crystal & symmetry & functional & remark & energy of mixing from Pt3Zn and Pt3Ga in the I4/mmm structure [meV/atom] \\
\hline
GaPt$_6$Zn & Cmmm, orthorhombic & SCAN+rVV10 & doubtful: the cell and its end members may not have kept one structure & -0.864 \\